Simulation summary

trigonal barium magnesium niobium oxide (Ba3MgNb2O9) (No. 164) (uniaxial strain ∥ [0001]: -1.2%) was studied in r2SCAN+rVV10, where its orientationally averaged effective hole mass (harmonic average) equals 1.289 mₑ.

HfSiC2 (P3m1) was studied in PBE+SOC, where its orientationally averaged effective hole mass (harmonic average) equals 0.835 mₑ.

tetragonal Cl2CuF2Lu (No. 99) was studied in vdW-DF-cx (remark: doubtful), where its orientationally averaged effective hole mass (harmonic average) equals 0.942 mₑ.

Within AM05, monoclinic ordered AlP0.25As0.75 (No. 8) (in the Ga4PAs3 lattice) is found to have an orientationally averaged effective hole mass (harmonic average) of 0.245 mₑ.

tetragonal ordered KI0.5Br0.5 (No. 123) was studied in PBE (remark: doubtful), where its orientationally averaged effective hole mass (harmonic average) equals 0.937 mₑ.

monoclinic ordered Ge0.25Si0.75O2 (No. 5) (ε_biax = +0.8% in the (001) plane) was studied in LDA, where its orientationally averaged effective hole mass (harmonic average) equals 2.354 mₑ, its energy relative to the unstrained structure equals 0.155 meV/atom and its average in-plane normal stress (+ tensile, − compressive) equals 0.397 GPa.

Within PBE, β-quartz silicon(IV) oxide (remark: doubtful: the differences between the cells may be largely numerical noise or rounding) is found to have an orientationally averaged effective hole mass (harmonic average) of 3.056 mₑ.

Within mBJ, rhombohedral AlInSe3 (No. 148) is found to have an orientationally averaged effective hole mass (harmonic average) of 0.639 mₑ.

Dion–Jacobson layered perovskite CsLaNb2O7 was studied in RPBE, where its orientationally averaged effective hole mass (harmonic average) equals 1.553 mₑ.

K3Sb2Cl9 (P321) (+3% biaxial strain in the (0001) plane, other dimensions held) was studied in PBEsol, where its orientationally averaged effective hole mass (harmonic average) equals 0.783 mₑ, its energy relative to the unstrained structure equals 2.158 meV/atom and its average in-plane normal stress (+ tensile, − compressive) equals 0.458 GPa.

monoclinic Ge2HfO8Ti (No. 12) (ε_biax = +1% in the (010) plane) was studied in GLLB-SC, where its orientationally averaged effective hole mass (harmonic average) equals 2.107 mₑ.

Within PBE, rhombohedral HNaNb2O6 (No. 146) is found to have an orientationally averaged effective hole mass (harmonic average) of 2.274 mₑ.